Simulation summary

- the gas-phase dissociation AlH(NMe3) → Al(NMe3) + H: ωB97M-V//ωB97X-D3(BJ) (remark: not checked against measurements) bond dissociation energy at 0 K 3.22 eV